Computed values

AgCuCl2 (P3m1) | SevenNet-0 (machine-learned potential) | shear modulus (Hill average) 7.02 GPa | Young's modulus (Hill average) 19.96 GPa | elastic constant C11 47.61 GPa | elastic constant C12 34.24 GPa | elastic constant C13 39.33 GPa | elastic constant C33 76.74 GPa
SnSiS2Se2 (P1) | MACE-MPA-0 (machine-learned potential) | shear modulus (Hill average) 10.49 GPa | Young's modulus (Hill average) 25.87 GPa | highest zone-centre vibration of the computed cell 469.4 cm⁻¹ | energy of mixing from SiSSe and SnSSe in the P1 structure -20.52 meV/atom
Hg3Zn3Te5Se (P31m) | Stillinger-Weber (force field) | shear modulus (Hill average) 17.35 GPa | Young's modulus (Hill average) 46.68 GPa | highest zone-centre vibration of the computed cell 291.5 cm⁻¹ | energy of mixing from HgZnSe2 and HgZnTe2 in the P3m1 structure 8.272 meV/atom
Y2Sc2InN5 (I4/mmm) | PBEsol | shear modulus (Hill average) 116.9 GPa | Young's modulus (Hill average) 289.1 GPa | elastic constant C11 351.1 GPa | elastic constant C12 80.69 GPa | elastic constant C13 108.1 GPa
Sc3B5AsP7 (Pm) | PET-OMat-S (machine-learned potential) | shear modulus (Hill average) 40.48 GPa | Young's modulus (Hill average) 98.31 GPa | highest zone-centre vibration of the computed cell 805.4 cm⁻¹ | energy of mixing from Sc3B5As8 and Sc3B5P8 in the Pm structure 21.75 meV/atom
CdMg4ZnO6 (P1) | MACE-MPA-0 (machine-learned potential) | shear modulus (Hill average) 37.64 GPa | Young's modulus (Hill average) 101.0 GPa | highest zone-centre vibration of the computed cell 528.7 cm⁻¹ | energy of mixing from CdZn5O6 and CdMg5O6 in the R3 structure -3.548 meV/atom
Ta3AsP2 (Cm) | MACE-MPA-0 (machine-learned potential) | shear modulus (Hill average) 125.9 GPa | Young's modulus (Hill average) 313.8 GPa | highest zone-centre vibration of the computed cell 351.9 cm⁻¹ | Poisson's ratio (Hill average) 0.246 | longitudinal speed of sound in a polycrystal 5.665 km/s | transverse speed of sound in a polycrystal 3.287 km/s
DyLaRu6BC3 (P-6m2) | MACE-MPA-0 (machine-learned potential) | shear modulus (Hill average) 91.43 GPa | Young's modulus (Hill average) 242.7 GPa | highest zone-centre vibration of the computed cell 609.5 cm⁻¹
Cd4HgTeSe4 (Cm) | Stillinger-Weber (force field) | shear modulus (Hill average) 25.54 GPa | Young's modulus (Hill average) 65.55 GPa | highest zone-centre vibration of the computed cell 248.4 cm⁻¹ | energy of mixing from Cd4HgTe5 and Cd4HgSe5 in the Imm2 structure 14.72 meV/atom | Poisson's ratio (Hill average) 0.283 | longitudinal speed of sound in a polycrystal 3.669 km/s
ordered Zn0.25Cd0.75O (P-43m) | PBE (remark: doubtful) | shear modulus (Hill average) 21.82 GPa | Young's modulus (Hill average) 61.04 GPa | Poisson's ratio (Hill average) 0.399 | longitudinal speed of sound in a polycrystal 4.570 km/s | transverse speed of sound in a polycrystal 1.876 km/s | elastic Debye temperature 252.9 K
CuZnS2 (P3m1) | PET-MAD-S 1.6 (machine-learned potential) | shear modulus (Hill average) 26.21 GPa | Young's modulus (Hill average) 70.96 GPa | elastic constant C11 119.4 GPa | elastic constant C12 66.21 GPa | elastic constant C13 54.53 GPa | elastic constant C33 137.6 GPa
Fe3CoPdNi (Cm) | EAM (force field) | shear modulus (Hill average) 43.08 GPa | Young's modulus (Hill average) 117.7 GPa | Poisson's ratio (Hill average) 0.366 | longitudinal speed of sound in a polycrystal 4.772 km/s | transverse speed of sound in a polycrystal 2.196 km/s | elastic Debye temperature 320.6 K
Al3As2Sb (P3m1) | PBE | shear modulus (Hill average) 34.17 GPa | Young's modulus (Hill average) 86.02 GPa | elastic constant C11 108.7 GPa | elastic constant C12 38.79 GPa
Li2Ga2Se3S (Cm) | PET-OMAD-S (machine-learned potential) | shear modulus (Hill average) 15.64 GPa | Young's modulus (Hill average) 41.16 GPa | highest zone-centre vibration of the computed cell 460.9 cm⁻¹ | energy of mixing from LiGaS2 and LiGaSe2 in the R3m structure 28.16 meV/atom | Poisson's ratio (Hill average) 0.316 | longitudinal speed of sound in a polycrystal 3.821 km/s
Ba6SiGeI4 (Fdd2) | SevenNet-0 (machine-learned potential) | shear modulus (Hill average) 7.81 GPa | Young's modulus (Hill average) 21.25 GPa
Ta2VN3 (P3) | PET-OMAD-S (machine-learned potential) | shear modulus (Hill average) 172.2 GPa | Young's modulus (Hill average) 434.0 GPa | elastic constant C11 494.8 GPa | elastic constant C12 226.8 GPa | elastic constant C13 158.9 GPa | elastic constant C33 640.5 GPa
MnFeNi2 (I-4m2) | MEAM (force field) | shear modulus (Hill average) 60.96 GPa | Young's modulus (Hill average) 163.1 GPa | elastic constant C11 220.3 GPa | elastic constant C12 152.4 GPa | elastic constant C13 134.1 GPa | elastic constant C33 225.4 GPa
Cd2SeS (P-4m2) | r2SCAN+D3(BJ) | shear modulus (Hill average) 15.64 GPa | Young's modulus (Hill average) 43.09 GPa | Poisson's ratio (Hill average) 0.378 | longitudinal speed of sound in a polycrystal 3.894 km/s | transverse speed of sound in a polycrystal 1.727 km/s | elastic Debye temperature 194.4 K
Ba3SrSn4O12 (Pmm2) | rigid-ion Morse (force field) (remark: doubtful) | shear modulus (Hill average) 91.88 GPa | Young's modulus (Hill average) 229.9 GPa | highest zone-centre vibration of the computed cell 833.8 cm⁻¹ | energy of mixing from SrSnO3 and BaSnO3 in the Imma structure 1.937 meV/atom | Poisson's ratio (Hill average) 0.251 | longitudinal speed of sound in a polycrystal 6.301 km/s
Cu4MnCdSn2S8 (Amm2) | PET-OMat-S (machine-learned potential) | shear modulus (Hill average) 24.06 GPa | Young's modulus (Hill average) 64.18 GPa | highest zone-centre vibration of the computed cell 337.6 cm⁻¹ | energy of mixing from Cu2MnSnS4 and Cu2CdSnS4 in the I-42m structure 1.964 meV/atom | Poisson's ratio (Hill average) 0.334 | longitudinal speed of sound in a polycrystal 4.633 km/s
NaLi2Rh3O6 (C2/m) | SevenNet-l3i5 (machine-learned potential) | shear modulus (Hill average) 41.53 GPa | Young's modulus (Hill average) 112.6 GPa | highest zone-centre vibration of the computed cell 521.5 cm⁻¹ | energy of mixing from NaRhO2 and LiRhO2 in the R-3m structure 16.01 meV/atom | Poisson's ratio (Hill average) 0.356 | longitudinal speed of sound in a polycrystal 5.626 km/s
Sc2TaNbO8 (P2) | PBE | shear modulus (Hill average) 68.28 GPa | Young's modulus (Hill average) 180.9 GPa | highest zone-centre vibration of the computed cell 795.7 cm⁻¹ | energy of mixing from ScTaO4 and ScNbO4 in the P2/c structure 0.004 meV/atom | Poisson's ratio (Hill average) 0.325 | longitudinal speed of sound in a polycrystal 6.792 km/s
K2Na2PCl (Pmn21) | PBEsol | shear modulus (Hill average) 7.66 GPa | Young's modulus (Hill average) 19.76 GPa | Poisson's ratio (Hill average) 0.290 | longitudinal speed of sound in a polycrystal 3.716 km/s | transverse speed of sound in a polycrystal 2.022 km/s | elastic Debye temperature 220.8 K
Cd4TeSe2S (P-42m) | SevenNet-l3i5 (machine-learned potential) | shear modulus (Hill average) 13.58 GPa | Young's modulus (Hill average) 36.94 GPa | highest zone-centre vibration of the computed cell 232.8 cm⁻¹ | energy of mixing from Cd4Se3S and Cd4Te3S in the P-43m structure 5.826 meV/atom | Poisson's ratio (Hill average) 0.360 | longitudinal speed of sound in a polycrystal 3.443 km/s
In2AlAs2Sb (Imm2) | PBE (remark: doubtful) | shear modulus (Hill average) 26.35 GPa | Young's modulus (Hill average) 67.28 GPa | Poisson's ratio (Hill average) 0.277 | Vickers hardness (empirical estimate) 3.979 GPa | longitudinal speed of sound in a polycrystal 4.148 km/s | transverse speed of sound in a polycrystal 2.305 km/s
IrNi3GeSi3 (Pm) | SevenNet-0 (machine-learned potential) (remark: doubtful: it relaxed to a cell whose proportions differ from the given one's by over 8%) | shear modulus (Hill average) 37.04 GPa | Young's modulus (Hill average) 103.6 GPa | Poisson's ratio (Hill average) 0.398
zinc-blende CdTe (F-43m) | r²SCAN | shear modulus (Hill average) 14.08 GPa | Young's modulus (Hill average) 37.84 GPa | elastic constant C11 51.59 GPa | elastic constant C12 34.71 GPa | elastic constant C44 19.85 GPa | Poisson's ratio (Hill average) 0.344 [lab value: shear modulus 14.2 GPa, Young's modulus 37 GPa (zincblende), C11 53.8 GPa (zinc blende, 298 K), C12 36.5 GPa (single crystal, 293 K, ultrasonic), C44 20.18 GPa (zinc blende, 298 K), Poisson's ratio 0.41 (zincblende)]
Ba3SrF4Cl4 (I4mm) | SevenNet-l3i5+D3(BJ) (machine-learned potential) | shear modulus (Hill average) 17.97 GPa | Young's modulus (Hill average) 47.43 GPa | highest zone-centre vibration of the computed cell 293.0 cm⁻¹ | energy of mixing from BaFCl and SrFCl in the P4/nmm structure 8.242 meV/atom | Poisson's ratio (Hill average) 0.320 | longitudinal speed of sound in a polycrystal 3.931 km/s
ordered Ta0.25Nb0.75 (Fm-3m) | PET-MAD-S 1.6 (machine-learned potential) | shear modulus (Hill average) 16.99 GPa | Young's modulus (Hill average) 48.51 GPa | elastic constant C11 137.3 GPa | elastic constant C12 98.90 GPa | elastic constant C44 15.66 GPa | Poisson's ratio (Hill average) 0.428
Ta2NbN3 (P3) | PET-MAD-S 1.6 (machine-learned potential) | shear modulus (Hill average) 175.2 GPa | Young's modulus (Hill average) 433.6 GPa | elastic constant C11 488.5 GPa | elastic constant C12 205.2 GPa | elastic constant C13 120.4 GPa | elastic constant C33 611.5 GPa
Al2In2PAs3 (Amm2) | LDA | shear modulus (Hill average) 35.86 GPa | Young's modulus (Hill average) 91.84 GPa | energy of mixing from In4PAs3 and Al4PAs3 in the Amm2 structure 11.74 meV/atom | Poisson's ratio (Hill average) 0.281 | Vickers hardness (empirical estimate) 5.414 GPa | longitudinal speed of sound in a polycrystal 5.034 km/s
TiMoIr3Co3 (Pm) | SevenNet-l3i5 (machine-learned potential) | shear modulus (Hill average) 72.82 GPa | Young's modulus (Hill average) 199.1 GPa